DFT results

Crystal	Symmetry	System	Method	Remark	Result
amorphous oxide with a metal composition of In:Ga:Zn = 1:1:4	-	O atom (bonded to 1 Ga and 3 Zn; 2.83 Å from the defect) at interstitial H (charge -1; as H on metal; nearest metals Zn at 1.7 Å, Zn at 1.8 Å, Zn at 2.4 Å, Zn at 2.6 Å and Zn at 2.6 Å)	HSE06 on r²SCAN geometries	such values missed their lab check; a learned potential made the glass; usually not the lowest form at this charge	quadrupole coupling C_Q of ¹⁷O 2.98 MHz
SiCl₂F* → SiCl₂* + F* on the Si-terminated tetragonal WSi₂(112) surface	-	-	optB88-vdW//rev-vdW-DF2	the same calculation in rev-vdW-DF2 missed its lab check	activation barrier from the adsorbed reactant 0.88 eV
monoclinic HfO₂, space group P21/c, with Gd on 3.12% and Nb on 3.12% of cation sites	-	stress-free, one quasi-random Hf30GdNbO64 cell	r2SCAN	not checked against measurements	shortest edge of the pseudocubic cell 5.122 Å; middle edge of the pseudocubic cell 5.191 Å; longest edge of the pseudocubic cell 5.300 Å
a-InGaZnO₄ cooled at a rate of 270 × 10¹² K/s	-	O atom (bonded to 2 In and 1 Zn; 2.85 Å from the defect) at interstitial H (charge +1; as a hydroxyl; nearest metals Zn at 2.6 Å, Zn at 2.6 Å, Zn at 2.7 Å, In at 2.9 Å and Ga at 3.1 Å)	LAK on r²SCAN geometries	such values missed their lab check; a learned potential made the glass	quadrupole coupling C_Q of ¹⁷O 4.11 MHz
amorphous In-Ga oxide (In:Ga = 3:1)	-	In atom (bonded to 5 O at 2.07 to 2.13 Å), defect-free, quenched sample 1	r2SCAN	such values missed their lab check, which had only other elements; a learned potential made the glass	quadrupole coupling C_Q of ¹¹⁵In -73 MHz; field-gradient asymmetry η 0.80
Mn + Xe system (two neutral atoms in free space)	-	lowest electronic state found, spin-unrestricted	scalar-relativistic r²SCAN	-	net number of unpaired spins (3.5 Å apart) 5; net number of unpaired spins (3.75 Å apart) 5
Heusler Ni₂TiGa	Fm3̄m, No. 225	r2SCAN structure	r2SCAN	the lattice has imaginary phonons at 295 K in one or more functionals	ballistic conductance per area (across the (001) plane) 0.705 ×10¹⁵ S/m²; ballistic conductance per area (across the (110) plane) 0.775 ×10¹⁵ S/m²; ballistic conductance per area (across the (111) plane) 0.822 ×10¹⁵ S/m²
Si	-	substitutional nickel (NiSi), charge -1, spin 1/2, about Cs symmetry, nucleus: Si with 4 Si at 2.36 to 2.39 Å, 3.86 Å from the atom with the most spin, mean of 2 alike	r²SCAN on HSE06 geometries	not the lowest state that a search found; the ground state is unsure	net spin on the atom (in its Voronoi cell) -0.001 electrons
dissociation of adsorbed SiBr₂CH₃ into adsorbed CH₃ and SiBr₂ on the Si-terminated TaSi₂(101̄2) surface	-	-	harmonic transition-state theory on r²SCAN+rVV10//rev-vdW-DF2	the same calculation in rev-vdW-DF2 missed its lab check on barriers	log10 of the forward rate constant in s⁻¹ (200 °C) 3.8; log10 of the forward rate constant in s⁻¹ (300 °C) 5.3; log10 of the forward rate constant in s⁻¹ (400 °C) 6.4; log10 of the backward rate constant in s⁻¹ (300 °C, per site at unit coverages) 6.1
Lu₃NiGa₅	P6̄2m, No. 189	r2SCAN structure	HSE06	-	product ρλ of resistivity and mean free path (constant mean free path, along a) 30.2 ×10⁻¹⁶ Ω m²; product ρλ of resistivity and mean free path (constant mean free path, along c) 26.0 ×10⁻¹⁶ Ω m²; product ρλ of resistivity and mean free path (constant mean free path, from the conductivity's mean over directions) 28.7 ×10⁻¹⁶ Ω m²
Br-covered Cu(111) (1.1 Br atoms per nm² on the terrace)	-	etch step *CuBr + *Br → CuBr2(g) (the Cu is an adatom, and takes Br from the terrace), 0.88 nm² cell	r²SCAN+rVV10	not checked against measurements; the open-shell product is less sure	reaction energy (to the separated products) 3.47 eV; desorption energy of the gaseous product 3.51 eV
one H₂O molecule + free-standing holey graphene (six-atom ring vacancy, 6 rim atoms each decorated with a single H)	-	at the transition state for passing through	r²SCAN+rVV10	-	distance of its centre of mass from the sheet's mid-plane 0.00 Å; lateral distance of its centre of mass from the defect's centre 0.04 Å; acute angle between the line from the molecule's O to the mean of its H and the sheet's normal 88 degrees; Bader charge of the molecule 0.01 e; shortest distance from the molecule's O to the sheet's H 1.87 Å; shortest distance from the molecule's H to the sheet's H 1.73 Å